Calculated properties

intermetallic Al3Nb (I4/mmm), vacancy–O complex (v_Al–O_i), vacancy on the 2b Al site, D022 structure by r²SCAN + defect scattering theory (remark: not checked against measurements; only the initial slope, as a whole at.% may add far less) -> residual resistivity in the dilute limit (averaged over directions) 583 μΩ cm per at.%, residual resistivity in the dilute limit (along a) 581 μΩ cm per at.%, residual resistivity in the dilute limit (along c) 588 μΩ cm per at.%
short-circuited Ru(0001)/wurtzite Al0.67Sc0.33N(0001)/Ru(0001) capacitor, 8 cation planes thick, ordered alloy with zigzag chains of the rarer cation, hcp Ru strained to fit the film, abrupt single-domain model, with 1/3 N removed for each outermost cation at its top interface, at the top electrode by LDA on r²SCAN+rVV10 geometries (remark: the same calculation in r2SCAN+rVV10 missed its lab check; includes any change in the interface's bonding) -> change in the electron barrier on polarization switching (pointing away from the electrode minus toward it) 0.46 eV
initially adsorbate-free Mo(110) slab with Cl added at an areal density of 3.6 nm⁻², recoil ejection of MoCl from the surface, kick along the outward normal to the group MoCl as a whole with ligands that it shared with its neighbours, which has 10 Mo-Mo and 2 Cl-Mo bonds to the surface and whose Mo lies 1.92 Å below the highest atom, 0.84 nm² cell at 0 K, one trajectory after a recoil of 9.604 eV by r²SCAN molecular dynamics -> rise of the MoCl (at 146.63 fs) 3.54 Å, rise of the MoCl (at 186.82 fs) 4.03 Å, rise of the MoCl (at 235.14 fs) 4.52 Å
amorphous In-Ga-O with In:Ga = 2:1, In atom (bonded to 6 O at 2.08 to 2.56 Å), defect-free, quenched sample 3 by r²SCAN with semicore states (remark: such values missed their lab check, which had only other elements; a learned potential made the glass) -> quadrupole coupling C_Q of ¹¹⁵In -194 MHz
cubic Y2O3 (Ia-3), W interstitial (W_i), in the lowest form on its migration path by DFT-PBEsol (remark: not checked against measurements) -> relaxation volume (charge +2, Fermi level at the valence band top) 10.9 Å³, relaxation volume (charge +2, Fermi level at the conduction band bottom) 19.1 Å³
decomposition of surface-bound (CH3)3CNH2 to surface-bound CH3C(CH2)(CH3)NH2 and H on Ru(0001) with 9.8 coadsorbed O atoms per nm², 1.02 nm² cell by harmonic transition-state theory on r²SCAN+rVV10//rev-vdW-DF2 (remark: the same calculation in rev-vdW-DF2 missed its lab check on clean surfaces' barriers; may be too fast, as any rise to the separated fragments isn't counted) -> log10 of the forward rate constant in s⁻¹ (200 °C) 5.5, log10 of the forward rate constant in s⁻¹ (300 °C) 6.7, log10 of the forward rate constant in s⁻¹ (400 °C) 7.6
Pca2_1 HfO2 (011) slab in vacuum (8 cation layers), polar axis c, with 4 H2O taken up on each face and 1 × (H⁺ taken off on the positive face and H⁺ added on the negative face) per 37 Å² cell by r²SCAN on r²SCAN+rVV10 geometries (remark: not checked against measurements; some molecules are loosely bound and turn easily; sensitive to the arrangement of H) -> vacuum level at the polarization's positive face minus that at its negative face 0.79 eV
amorphous Ga-Zn-O with Ga:Zn = 1:1, Zn atom (bonded to 4 O; 3.65 Å from the defect) at an O vacancy holding two H (charge +2; as one H on metal and a hydroxyl; the missing O was bonded to 2 Ga and 1 Zn; nearest metals Ga at 1.7 Å, Ga at 1.9 Å, Zn at 2.3 Å, Zn at 2.7 Å and Ga at 3.4 Å) by LAK on r²SCAN geometries (remark: such values missed their lab check; a learned potential made the glass) -> quadrupole coupling C_Q of ⁶⁷Zn 14.0 MHz
unsupported 8-cation-layer Hf0.5Zr0.5O2 (100) slab cleaved from the tetragonal P42/nmc phase, indexed on a 3.6 × 3.6 × 5.2 Å cell, Hf and Zr in alternate planes, with 2 H2O taken up on each face per 37 Å² cell by r²SCAN+rVV10 (remark: not checked against measurements; the bare film is only metastable; sensitive to the arrangement of H) -> change in ionisation energy from the bare film (from the bulk band edge, mean of both faces) -1.63 eV
tungsten silicide WSi2 (I4/mmm), N bound to the Si vacancy, N next to 1 Si and 4 W, including the vacancy's formation, N taken from NH3 with release of H2, removed Si referred to the pure element by DFT-r2SCAN (remark: not checked against measurements; vacancy energies converge slowly with the cell's size in this crystal) -> solution energy (without zero-point energy) 4.33 eV, solution energy (with zero-point energy) 3.90 eV
[RuBr(H2O)5]+ (solvent: water), octahedral, singlet by ωB97M-V/SMD//B3LYP-D4 with 12 explicit outer waters -> total intrinsic atomic orbital charge on the outer waters 0.36 e
wurtzite ZnO containing 25 at.% calcium relative to total cations, (0001) film at -2% biaxial strain, one quasi-random Zn36Ca12O48 cell by r²SCAN+rVV10 -> volume per cation site 25.28 Å³, c/a ratio 1.620, mean internal parameter u 0.3800, mean in-plane stress (positive if tensile) -2.7 GPa
Cl-terminated Si(100)-(2×1) (one Cl per dimer atom), C atom (in C8H24N4Zr; bonded to 3 H and N; one of 8 alike) of reacted Zr(NMe2)4 (split into C6H18ClN3Zr (with Cl from the slab, with no bond to the surface) and C2H6N (on Si)), coverage 0.85 per nm² by PBEsol ΔSCF on r²SCAN+rVV10 geometries (remark: not checked against measurements; other products may be lower) -> core-level C 1s binding-energy shift (relative to C bonded to 3 H and N in gaseous Zr(NMe2)4, a mean over 8 such atoms) 0.09 eV
amorphous In-Ga-Zn oxide (In:Ga:Zn = 5:1:6), O atom (bonded to 4 Zn; 3.97 Å from the defect) at an O vacancy with one H 2.7 Å away (charge -1; as H on metal; the missing O was bonded to 2 In and 2 Zn; the metals nearest to the vacant site are In at 1.7 Å, Zn at 1.9 Å, In at 2.0 Å, Zn at 2.7 Å and Ga at 3.6 Å) by LAK on r²SCAN geometries (remark: such values missed their lab check; a learned potential made the glass; it may ionize in a larger cell; metals trap two of the electrons, and in HSE06 such forms are almost never as stable as charge +1) -> quadrupole coupling C_Q of ¹⁷O 2.29 MHz
amorphous In-Ga-Zn oxide (In:Ga:Zn = 10:1:1), O atom (bonded to 4 In; 3.85 Å from the defect) at an O vacancy holding one H (charge -1; as H on metal; the missing O was bonded to 4 In; nearest metals In at 1.7 Å, In at 1.9 Å, In at 2.6 Å, In at 2.6 Å and In at 4.0 Å) by HSE06 on r²SCAN geometries (remark: such values missed their lab check; a learned potential made the glass; it may ionize in a larger cell; metals trap two of the electrons, and in HSE06 such forms are almost never as stable as charge +1) -> quadrupole coupling C_Q of ¹⁷O 1.87 MHz
HfSiO4 (I41/amd), La on Hf's site next to a vacancy of O, charge -2, spin 1/2, about Cs symmetry, nucleus: La with 7 O at 2.32 to 2.62 Å, part of the defect, 3.41 Å from the atom with the most spin by DD-PBE0 on HSE06 geometries (remark: hardly checked against measurements for such a metal; the isotropic part lacks core polarization) -> isotropic ¹³⁹La hyperfine coupling a -39.2 MHz, axial ¹³⁹La hyperfine coupling b (A∥ = a + 2b) -9.96 MHz
ordered Mg0.5Zn0.5Se (P-4m2), Li interstitial (Li_i), an ordered alloy by r²SCAN+rVV10 with HSE06 band edges + a hydrogenic model with r²SCAN's band mass (remark: a lower state may be missing; the host's gap may be too narrow) -> transition level above valence band (+1/0) 2.90 eV, transition level below conduction band (+1/0) 0.04 eV
a-InGaZnO (In:Ga:Zn = 1:2:1), H atom (neighbours Zn at 1.60 Å (which has 3 O), Zn at 1.77 Å (3 O); nearest O at 2.62 and 2.81 Å) at interstitial H (charge -1; as H on metal; nearest metals Zn at 1.6 Å, Zn at 1.8 Å, Zn at 2.9 Å, In at 3.3 Å and Ga at 3.5 Å) by LAK on r²SCAN geometries (remark: such values missed their lab check, which had only other elements; a learned potential made the glass; usually not the lowest form at this charge; includes a lasting rearrangement of the glass) -> quadrupole coupling C_Q of ²H 0.076 MHz, field-gradient asymmetry η 0.20
Ir (Fm-3m), F_Ir–O_Ir defect pair, with both F and O off-center,, 108-site supercell by DFT-r2SCAN (remark: this method missed its lab check on indium's pairs in Cu and Ag; may include binding to the vacancies beside the guests; the two sharing one site, which wasn't tried, may be lower; the interaction reaches far, so further shells and periodic images may matter) -> binding energy (of the most stable configuration found, positive if they attract) 1.489 eV
aqueous cleavage of the Hf-O bond in Hf(OH)3-OZr(OH)3 (cluster model of doped or mixed HfO2) by HF with H3O⁺, 3 further explicit waters, etchant at 1 mol/L, its parts already together, a path on which the metal first binds the new group by ωB97M-V/SMD//B3LYP-D4 (remark: this method missed its lab check; the metal has fewer neighbors than in many solids, so may react far more easily than its film; the metal may hold too few waters; ωB97M-V's barriers on metals are below measured ones; forms with a further bridge, which can be much lower, were left out) -> gas-phase electronic part of the Gibbs energy barrier at 25 °C 76.9 kJ/mol, continuum solvation part of the Gibbs energy barrier at 25 °C -23.9 kJ/mol, zero-point part of the Gibbs energy barrier at 25 °C 0.4 kJ/mol, thermal enthalpy part of the Gibbs energy barrier at 25 °C -2.0 kJ/mol, entropic (-TΔS) part of the Gibbs energy barrier at 25 °C 4.3 kJ/mol
aqueous conversion of [Co(NO3)2(H2O)4]⁺ (octahedral, singlet, ligand bound by 2 O) to [Co(NO3)2(H2O)3]⁺ (pentagonal bipyramidal, quintet, ligand bound by 4 O), balanced by liquid water; ligand, in any protonation state: nitrate by PBE0-D3(BJ)/SMD//B3LYP-D4 with no outer waters (remark: not checked against measurements) -> standard Gibbs energy change at 25 °C -12.3 kJ/mol
(101) surface of α-cristobalite SiO2 with 4.9 Q³ silanols/nm², band of the Si-O stretch of OH bonded to Hf and Si (one mode per cell) at the reacting site before the step O-HfBr3* + NH3 → O-HfBr2(NH2)* + HBr (earlier: HfBr4 binds at O-H and loses Br as HBr), 1.6 nm² cell by HSE06-D3(BJ) (remark: not checked against measurements; less sure, as it couples to atoms that were held) -> infrared intensity (per cell, field normal to the surface) 44 km/mol
Ni(CH2CHCH2)(CH2CCH2)–H bond-breaking step Ni(CH2CHCH2)2* → Ni(CH2CHCH2)(CH2CCH2)* + H* on Ni-terminated δ-Ni2Si(100) (b < a < c) with 13.4 Si nm⁻² preadsorbed, 1.05 nm² cell by harmonic transition-state theory on RPBE//rev-vdW-DF2 (remark: the surface itself rearranges; the barrier may be far too high, as the path may not begin at the reactant's lowest pose; DFT didn't follow the whole path; may be too fast, as any rise to the separated fragments isn't counted) -> log10 of the forward rate constant in s⁻¹ (200 °C) -8.0, log10 of the forward rate constant in s⁻¹ (300 °C) -4.5, log10 of the forward rate constant in s⁻¹ (400 °C) -2.0
gas-phase dissociative ionization e⁻ + AsMe2(tBu) → AsMe(tBu) + CH3⁺ + 2 e⁻ by r²SCAN-D4//ωB97X-D3(BJ) (remark: not checked against measurements) -> thermochemical threshold energy at 0 K 12.67 eV
MFM capacitor at V = 0 (film: Pca21 ZrO2 (001), both electrodes: TiC (111) with Ti termination), 8 cation planes thick, rock-salt TiC strained to fit the film, abrupt single-domain model, polarization counted from cubic fluorite by PBEsol on r²SCAN+rVV10 geometries (remark: the same calculation in r2SCAN+rVV10 missed its lab check; includes any change in the interface's bonding) -> change in the electron barrier on polarization switching (pointing away from the electrode minus toward it) 0.11 eV
ordered Ga0.875Al0.125As (F-43m), substitutional Cr on the Al site (Cr_Al), an ordered alloy by DFT-HSE06 (remark: this method missed its lab check) -> highest stable charge 1 e, lowest stable charge -1 e
ZrCl4/β-Si3N4(10-10) adsorption system, bare surface, coverage 0.76 per nm², intact by r²SCAN+rVV10 (remark: the gap nearly closes, so it's sensitive to the cell and method; at best metastable, as a reacted form is lower in r2SCAN+rVV10) -> net Bader charge on the adsorbate 0.04 e, vacuum level shift on adsorption -0.96 eV
monoclinic (P21/c) Hf0.5Zr0.5O2, clamped to the polar phase's (011) plane at +3% biaxial strain, in its own lowest orientation, one quasi-random Hf16Zr16O64 cell by HSE06 on r²SCAN+rVV10 geometries (remark: not checked against measurements) -> energy relative to the polar Pca21 film -5.9 meV per formula unit
reaction Cu(P(CH3)3)(acac)(g) + 7 AlH(CH3)2(g) → CuAl2(s) + Al(acac)(CH3)2(g) + 4 Al(CH3)3(g) + P(CH3)3(g) + 7/2 H2(g), acac: acetylacetonate by RPBE//rev-vdW-DF2 (remark: this method missed its lab check, putting depositions too far uphill) -> electronic reaction energy -5.36 eV, reaction free energy with each gas at 1 bar (200 °C) -5.28 eV, reaction free energy with each gas at 1 bar (300 °C) -5.29 eV, reaction free energy with each gas at 1 bar (400 °C) -5.30 eV
a single S adatom on Ti(0001) by RPBE (remark: not checked against measurements) -> adsorption energy from the free atom (negative if bound) -6.167 eV
amorphous Ga-Zn-O with Ga:Zn = 1:5, O atom (bonded to 1 Ga and 3 Zn; 3.87 Å from the defect) at an O vacancy with one H 2.8 Å away (charge -1; as H on metal; the missing O was bonded to 1 Ga and 2 Zn; the metals nearest to the vacant site are Zn at 1.5 Å, Ga at 1.6 Å, Zn at 1.9 Å, Zn at 3.2 Å and Zn at 3.5 Å) by HSE06 on r²SCAN geometries (remark: such values missed their lab check; a learned potential made the glass; metals trap two of the electrons, and in HSE06 such forms are almost never as stable as charge +1) -> quadrupole coupling C_Q of ¹⁷O 2.77 MHz
the reaction AlH2(CH2CHCH2)* → AlH2* + CH2CHCH2* on Al-terminated Ni2Al3(10-11) by harmonic transition-state theory on optB88-vdW//rev-vdW-DF2 (remark: the same calculation in rev-vdW-DF2 missed its lab check on barriers; the barrier may be too low, as DFT didn't follow the whole path) -> log10 of the forward rate constant in s⁻¹ (200 °C) 10.0, log10 of the forward rate constant in s⁻¹ (300 °C) 10.5, log10 of the forward rate constant in s⁻¹ (400 °C) 10.9, log10 of the backward rate constant in s⁻¹ (300 °C, per site at unit coverages) 6.1, log10 of the reaction probability per collision from the gas (300 °C) 0.0